Calculated properties

Calculations on the reaction H2O(g) → OH* + H* (dissociative adsorption) at two bonded surface atoms (bare Si and bare Si) on otherwise H-passivated Si(110) surface (surface cell area 1.25 nm²) with transition-state theory on RPBE//r2SCAN+rVV10 (remark: r2SCAN+rVV10 missed its lab check on barriers) yield a log10 r (r in s⁻¹ per free site), from the gas phase at 1 Torr and 400 °C of 1.4, a log10 r (r in s⁻¹ per free site), from the gas phase at 1 Torr and 600 °C of 1.6, a log10 r (r in s⁻¹ per free site), from the gas phase at 1 Torr and 800 °C of 1.8, a log10 r (r in s⁻¹ per free site), from the gas phase at 1 Torr and 1000 °C of 1.9, a log k (base 10, s⁻¹) referenced to the adsorbed state, T = 400 °C of 9.8 and a log k (base 10, s⁻¹) referenced to the adsorbed state, T = 600 °C of 10.5.